Computed values

Crystal  Space group  Functional  Bulk modulus [GPa]
Nb2CSb  R-3m, no. 166  PET-MAD-S 1.6 (machine-learned potential)  165
YTeO  Cmce, no. 64  SevenNet-0 (machine-learned potential)  86
BaMo3Te3  P63/m, no. 176  PET-MAD-S 1.6 (machine-learned potential)  44
SrMgAuAg  R3m, no. 160  PET-OMAD-S (machine-learned potential)  41